First-principles data

a (010)-oriented GeO4Zr surface [Cmmm] (6.8 Å thick layer) was studied in PBE, where its E_vac − E_CBM equals 5.6 eV. Within HSE06@PBE, the (010) surface of Li3Ga2AlO6 [C2/m] (8.6 Å film) is found to have an E_vac − E_CBM of 2.7 eV. Within LDA, an isolated sheet of lead tin oxide (PbSnO2) [Pmm2] (1L) (remark: doubtful) is found to have an E_vac − E_CBM of 2.5 eV. Within PBE, a (110)-oriented surface of roquesite (CuInS2) (3.9 Å thick layer) is found to have an E_vac − E_CBM of 3.7 eV. When CuInS2 (chalcopyrite, I-42d) is measured, the electron affinity is 4.04 eV. Within PBE, a S_Cl center in a sheet of Br3Cl3V2 (doped with 16.7% sulfur) (remark: doubtful: the cells may differ in a second way, such as a distortion that only some of them made, so their differences needn't come from the stated change) is found to have an E_vac − E_CBM of 5.9 eV. An isolated sheet of 1T-SSeSn (thickness of 2 layers) was studied in r2SCAN+rVV10 (remark: doubtful), where its E_vac − E_CBM equals 5.6 eV. a (11-20)-oriented Al2NP surface [R3m] (3.4 Å thick layer) was studied in RPBE, where its E_vac − E_CBM equals 2.9 eV. Within PBEsol, a (100)-oriented BrCl5Cs2Sn surface [I4mm] (3.7 Å thick layer) is found to have an E_vac − E_CBM of 4.0 eV. Within LDA, a (10-10)-oriented film of gallium aluminum nitride (GaAl5N6) (~9 Å thick ({11-20} of the parent hexagonal lattice), outermost Al replaced by Sc) is found to have an E_vac − E_CBM of 2.0 eV. The (001) surface of YNbO4 [P2/c] (10.5 Å film) was studied in HSE06@PBE, where its E_vac − E_CBM equals 2.9 eV. a (11-20)-oriented Cd2SeTe surface [P3m1] (6.6 Å thick layer) was studied in PBEsol, where its E_vac − E_CBM equals 3.8 eV. An isolated sheet of HfS2Se2Ti [P2/m] (thickness of 3 layers) was studied in r2SCAN+rVV10, where its E_vac − E_CBM equals 5.6 eV. Within optB88-vdW, a (11-20)-oriented N2SiZn surface [R3m] (6.1 Å thick layer) is found to have an E_vac − E_CBM of 4.2 eV. Within PBE+D3, a (101)-oriented surface of lithium copper sulfide (LiCuS) [P4_2/mmc] (6.4 Å thick layer) is found to have an E_vac − E_CBM of 2.3 eV. Within PBE, a (110)-oriented GaO4P surface [C222_1] (14.5 Å thick layer) is found to have an E_vac − E_CBM of 3.9 eV. A (11-20)-oriented surface of cadmium mercury sulfide (CdHgS2) [P3m1] (8.4 Å thick layer) was studied in RPBE, where its E_vac − E_CBM equals 4.5 eV.